| Crystal | Space group | Functional | Volume per atom [A^3/atom] |
|---|---|---|---|
| NaBiHf2O6 | R3 | PBEsol | 13.3 |